Computed values

AuCu₂Ba₄ (P1) (atomic ordering with P1 symmetry) was studied in r2SCAN meta-GGA, where its volume per atom equals 39 A^3/atom.
SrCaFeN2 (C2/m) was studied in PET-OMat-S (machine-learned potential), where its volume per atom equals 18 A^3/atom.
Ag₃Mn (I4/mmm) was studied in HSE06 hybrid DFT (remark: not the ground state), where its magnetic moment equals 1.2 μB per atom.
Within HSE06+D3, Ar (argon) (R-3m) (remark: doubtful: two programs disagree under rVV10) is found to have an average nearest-neighbour interatomic distance of 3.909 angstrom, an a-axis length of 3.914 angstrom, a lattice parameter c of 28.72 angstrom and a min. NN distance for Ar of 3.909 angstrom.
Within optB88-vdW, PdNbSi (Pnma) (-1.2% isotropic strain within the (010) plane) (remark: doubtful: the average over energy may be far from the value at the Fermi level itself, and can even change the other way) is found to have a density of states within about 0.4 eV of the Fermi energy of 0.575 states/eV per atom.
In₄V₂Ca (I4/mmm) (at the lattice parameters of CaTi₂In₄) was studied in r2SCAN meta-GGA, where its average nearest-neighbour interatomic distance equals 2.953 angstrom and its average distance from the V site to its 10 nearest neighbors equals 2.981 angstrom.
Ni2PtSi (Pmma) was studied in LAK (remark: doubtful: the cell's symmetry or starting geometry may have kept it from a lower structure), where its density of states within about 0.2 eV of the Fermi energy equals 0.622 states/eV per atom.
Within r2SCAN+rVV10, Fe₂Sb₃ (R-3c) (-1.5% isotropic strain within the (0001) plane) is found to have a magnetic moment of 0.8 μB per atom.